First-principles data

Formula, Space group, System, Theory, Remark, Result
alpha-quartz SiO2, P3_221, "v_{O}-P_{Si} complex, charge +1, atom: O with 1 P at 1.56 Å and 1 Si at 1.69 Å, 1.6 Å from the defect", PBEsol ΔSCF on r2SCAN geometries, such values missed their lab check, ΔBE(O 1s) vs. defect-free bulk 1.90 eV
CaSi, Cmcm, off-center N on the Si site, r2SCAN + defect scattering theory, not checked against measurements, "direction-averaged residual resistivity per atomic percent in the dilute limit 52.2 μΩ cm per at.%; residual resistivity increase per at.% of defects along [100], dilute limit 37.0 μΩ cm per at.%; Δρ_0,b/c in the dilute limit 90.2 μΩ cm per at.%; specific residual resistivity along the c axis (dilute limit) 29.5 μΩ cm per at.%"
gas-phase reaction [SnI4]2 → 2 SnI4, -, -, ωB97M-V//PBE0-D3(BJ), the dimer is a loose pair, 298 K dissociation enthalpy 21.7 kJ mol⁻¹; ΔG_rxn at 298 K and 1 bar -24 kJ mol⁻¹; ΔG_rxn at 500 K and 1 bar -60 kJ mol⁻¹; ΔG_rxn at 700 K and 1 bar -96 kJ mol⁻¹
amorphous gallium-zinc oxide (1:1 Ga:Zn), -, "O atom (of a hydroxyl; neighbours Ga at 1.97 Å (which has 5 O), Zn at 2.04 Å (5 O); H at 0.974 Å; 0.97 Å from the defect) at interstitial H (charge -1; as a hydroxyl; nearest metals Ga at 2.4 Å, Zn at 2.4 Å, Ga at 2.7 Å, Ga at 2.8 Å and Ga at 2.8 Å)", LAK ΔSCF on r2SCAN geometries, "a learned potential made the glass; metals trap two of the electrons, and in HSE06 such forms are almost never as stable as charge +1; includes a lasting rearrangement of the glass; without the cell's charged background, about 0.2 eV higher per unit of positive charge", O 1s core-level shift (CLS) from the mean O binding energy in the pristine film 0.80 eV
amorphous InGaZnO4 quenched at 270 K/ps, -, "O atom (bonded to 2 In and 1 Ga; to 3 In and 1 Ga without the defect; 2.99 Å from the defect) at an O vacancy holding one H (charge -1; as H on metal; the missing O was bonded to 2 In and 1 Ga; nearest metals In at 1.8 Å, Ga at 2.1 Å, In at 2.4 Å, In at 3.5 Å and Ga at 3.5 Å)", r²SCAN, "not checked against measurements; a learned potential made the glass; it may ionize in a larger cell; metals trap two of the electrons, and in HSE06 such forms are almost never as stable as charge +1; without the cell's charged background, about 0.2 eV higher per unit of positive charge; with the core hole its sign may differ", "initial-state O 1s core-level shift (CLS) from the mean O binding energy in the defect-free film -0.65 eV; O 1s BE shift (initial state only, same atom, defective minus pristine) -0.64 eV"
amorphous In-Ga-Zn oxide (In:Ga:Zn = 3:2:1), -, "O atom (bonded to 2 In and 2 Ga at 1.89 to 2.37 Å), defect-free, quenched sample 1", HSE06 on r2SCAN geometries, such values missed their lab check; a learned potential made the glass, ¹⁷O C_Q 3.29 MHz
"MoO2Cl2/monoclinic HfO2(-111) adsorption system, bare surface", -, "coverage 0.76 per nm², intact", rev-vdW-DF2//r2SCAN+rVV10, not checked against measurements, adsorption energy (negative if bound) -2.51 eV
H loss from adsorbed CH3CHC to give CH2CHC* and H* on β-Mo2N(001) with Mo/N termination, -, -, r2SCAN+rVV10//rev-vdW-DF2, not checked against measurements; the program warned about an electronic state, reaction energy with each species adsorbed separately -0.08 eV
LaIrAs, I4_1md, r2SCAN structure, r²SCAN, -, average Fermi velocity 4.13 ×10⁵ m/s
the Al vacancy on Ca-terminated C15 Al2Ca(111), -, top atoms shifted to the lowest form found in the cut's own cell, r²SCAN, this method missed its lab check on pure metals' adatoms; uses lower magnetic states in which it wasn't relaxed; this form of the face wouldn't be stable in equilibrium, "migration energy E_m 2.54 eV; activation energy for diffusion (formation + migration), stoichiometric crystal at 300 °C 3.95 eV"
"monoclinic ZrO2(-111), hydroxylated (4.5 bridging OH per nm²)", -, "reaction O-H* + Ru(EtCp)(NC4H4) → O-Ru(NC4H4)* + EtCpH (Ru(EtCp)(NC4H4) = (ethylcyclopentadienyl)(pyrrolyl)ruthenium), 1.33 nm² cell", ωB97M-V//r2SCAN+rVV10, r2SCAN+rVV10 missed its lab check on barriers; a higher saddle may lie on the way, activation barrier relative to the adsorbed state 2.64 eV; saddle-point energy relative to the isolated reactants 0.84 eV
adsorbed cyclo-CH(CH2CH3)CH2CH2CH2CH2 on the (10-15) surface of ruthenium, -, -, detailed balance with unit sticking on rev-vdW-DF2, this method missed its lab check on binding energies, log10 of the desorption rate constant in s⁻¹ at 200 °C 5.8; log10 of the desorption rate constant in s⁻¹ at 300 °C 7.8; log10 of the desorption rate constant in s⁻¹ at 400 °C 9.1
amorphous In-Ga-Zn-O (In:Ga:Zn = 3:1:1), -, "O atom (bonded to 3 In and 1 Ga at 1.81 to 2.29 Å), defect-free, quenched sample 2", r²SCAN, such values missed their lab check; a learned potential made the glass, ¹⁷O C_Q -3.19 MHz; η (EFG) 0.24
"bare Si(100), with buckled dimers (p(2×2)) versus amorphous HfO2 with 6.7 OH per nm²", -, "initial uptake of (tert-butyl)phosphine with no inhibitor, precursor at 10 Pa", transition-state theory on optB88-vdW//r2SCAN+rVV10 (no better than guessing on published processes), "r2SCAN+rVV10 missed its lab check on sticking probabilities; first steps on ideal surfaces, not a film's selectivity; one patch of a glass that a learned potential made; the limits are for a further step that takes 1 s or no time; this approach missed its lab check on selectivity; uptake on bare Si may be too low", lower-bound log10 uptake selectivity (rate on bare Si over rate on HfO2) at 400 °C 3.5; lower-bound log10 uptake selectivity (rate on bare Si over rate on HfO2) at 500 °C 2.2; lower-bound log10 uptake selectivity (rate on bare Si over rate on HfO2) at 600 °C 2.0; high end of the range of log10(rate of uptake on adsorbate-free Si / rate on HfO2) at 400 °C 14.2; high end of the range of log10(rate of uptake on adsorbate-free Si / rate on HfO2) at 500 °C 13.0; high end of the range of log10(rate of uptake on adsorbate-free Si / rate on HfO2) at 600 °C 12.1
silicon–gallium neutral-atom pair in isolation, -, "lowest electronic state found, relative to the separate atoms", scalar-relativistic CCSD(T), not checked against measurements, interaction potential at an internuclear distance of 1.2 Å 28.43 eV; interaction potential at an internuclear distance of 1.3 Å 18.85 eV; interaction potential at an internuclear distance of 1.4 Å 12.18 eV; interaction potential at an internuclear distance of 1.5 Å 7.515 eV; interaction potential at an internuclear distance of 1.6 Å 4.264 eV; interaction potential at an internuclear distance of 1.8 Å 0.558 eV
[TeO2F(OH)3]²⁻(aq), -, "octahedral, singlet", B3LYP-D4/C-PCM with no outer waters, -, interatomic distance between bonded tellurium and fluorine atoms 2.052 angstrom; shortest bond length from Te to oxo 1.864 Å; longest bond length from Te to oxo 1.877 Å; minimum tellurium–oxygen bond length to an OH ligand 2.025 angstrom; length of the longest tellurium–hydroxide bond 2.035 angstrom
the reaction Me-amd* → CH3NC(CH2)NCH3* + H* on Si-terminated IrSi(011) (axes b < a < c), -, "Me-amd: N,N'-dimethylacetamidinate", r2SCAN+rVV10//rev-vdW-DF2, not checked against measurements, reaction energy with each species adsorbed separately 0.52 eV
Σ5 (790)/(11 -3 0)[001] asymmetric tilt grain boundary in bcc W, -, -, PBEsol, not checked against measurements, work of separation into two free surfaces 5.21 J/m2
*CH3N(CH)CH2 → *CH3N(C)CH2 + *H over Ir(111), -, -, optB88-vdW//rev-vdW-DF2, not checked against measurements, reaction energy with each species adsorbed separately 0.13 eV
wurtzite AlN with Sc on 27.1% of the cation sites, -, "(0001) film at +1% biaxial strain, one quasi-random Al35Sc13N48 cell, lowest unconstrained path found for polarization reversal in 48 formula units", LDA, not checked against measurements, energy barrier for polarization reversal 63.4 meV per formula unit
Cu substituting for Si at the Σ13 (510)[001] symmetric tilt grain boundary in diamond-cubic Si, -, "substituting on the most open Si site, charge 0, one solute atom per 1.51 nm²", r²SCAN, not checked against measurements, segregation energy from substitutional solution in bulk silicon (negative when the solute is bound) -0.50 eV
Mn-decorated Σ5 (210)[001] symmetric tilt GB in face-centred cubic Rh, -, "substituting for Rh, 6.19 solute atoms per nm²", r²SCAN, -, nearest-neighbor Mn-Rh distance (shortest) 2.80 angstrom; Bader-analysis charge state of the manganese solute (negative = electrons gained) 0.91 e; dilation normal to the GB plane relative to the clean GB 0.08 angstrom; moment on the Mn solute atom 4.12 μB
amorphous indium-zinc oxide (1:5 In:Zn), -, "O atom (bonded to 1 In and 2 Zn; 2.85 Å from the defect) at an O vacancy holding two H (charge +2; as one H on metal and a hydroxyl; the missing O was bonded to 3 In; nearest metals In at 2.1 Å, In at 2.2 Å, In at 2.9 Å, Zn at 3.5 Å and In at 3.6 Å)", r²SCAN, "not checked against measurements; a learned potential made the glass; without the cell's charged background, about 0.2 eV higher per unit of positive charge; with the core hole its sign may differ", "initial-state O 1s core-level shift (CLS) from the mean O binding energy in the defect-free film -0.10 eV; O 1s BE shift (initial state only, same atom, defective minus pristine) 0.48 eV"
bare α-Al2O3(0001), -, "Cl atom (bonded to Ti) of intact adsorbed TiCl4, coverage 0.73 per nm²", PBEsol ΔSCF on r2SCAN+rVV10 geometries, "its lab check passed, but had no case like this; partly dissociated, with a bond stretched by over 18%", BE(Cl 2p3/2) relative to E_vac of the surface prior to adsorption (single-line experimental calibration) 203.41 eV
"TiCl4 adsorbed on fluorinated MgO(111), with 13.1 bridging F per nm²", -, "coverage 1.09 per nm², intact", rev-vdW-DF2//r2SCAN+rVV10, not checked against measurements, adsorption energy (negative if bound) -0.29 eV
"first transition state in the aqueous cleavage of the Si-O bond of Si-OH at a corner of the cube Si8O12, whose other corners bear H (a cluster model of SiO2) by HF with H3O⁺", -, "3 further explicit waters, etchant at 1 mol/L, its parts already together, associative path; at this point: Si-F forms and 2 H transfers", B3LYP-D4/C-PCM, -, distance between the central Si and the leaving O 1.663 angstrom; imaginary-mode frequency ν_i (magnitude) 204 1/cm; bond-forming Si–F distance 2.090 angstrom; angle between the forming bond and the leaving-group bond 81 degrees
β-Si3N4, -, "point defect P_{Si}, charge -2, spin 1/2, about C1 symmetry, nucleus: P with 2 N at 1.73 to 1.76 Å, part of the defect and with the most spin", DD-PBE0 on HSE06 geometries, this charge is never the stable one, spin density integrated over the atom's Voronoi cell 0.574 electrons
Hf2Ni3Si4, Cmce, "r2SCAN structure, axes a < c < b", LAK + Boltzmann transport with a constant mean free path, the same calculation in r2SCAN missed its lab check; so anisotropic that a polycrystal's value can lie far from the mean, apparent carrier concentration from the magnitude of the mean Hall coefficient at 295 K 1.97 ×10²² cm⁻³; Hall mobility per nm of mean free path at 295 K 1.54 cm² V⁻¹ s⁻¹
Cs2AgAuCl6, Fm-3m, r2SCAN structure, r²SCAN, "without dispersion, so weakly bound layers or chains may lie too far apart", "ballistic-limit conductance per cross-sectional area, current crossing the (001) plane 0.176 ×10¹⁵ S/m²; ballistic-limit conductance per cross-sectional area, current crossing the (110) plane 0.201 ×10¹⁵ S/m²; ballistic-limit conductance per cross-sectional area, current crossing the (111) plane 0.203 ×10¹⁵ S/m²"
interstitial H in amorphous In-Ga-Zn oxide (In:Ga:Zn = 2:3:1), -, "174-atom sample no. 3, Fermi level at the conduction band minimum, against ½H2", HISS, "a learned potential made the glass; the activation energy is too high, to judge by measurements; the highest saddle's energy is only estimated", "formation plus migration energy for long-range diffusion, from the lowest-energy site, charge state +1 0.83 eV"
FeAl, Pm-3m, "decohesion between adjacent (100) planes, cut between atomic planes 1.42 Å apart, with Fe outermost on one side and Al on the other", r2SCAN+rVV10 on r2SCAN geometries, not checked against measurements, "work of cleavage into two relaxed (1×1) surfaces 6.50 J/m2; rigid W_sep (both faces together, unrelaxed) 6.83 J/m2; ideal cleavage strength (rigid separation, estimated at the opening where the r2SCAN stress peaks) 38.8 GPa"
zinc-blende Si0.5Ge0.5, -, "point defect F_{i}, an ordered alloy, charge 0, spin 1/2, about Cs symmetry, nucleus: Ge with 4 Si at 2.38 to 2.41 Å, 3.26 Å from the atom with the most spin", r2SCAN on HSE06 geometries, this charge is never the stable one, spin density integrated over the atom's Voronoi cell 0.013 electrons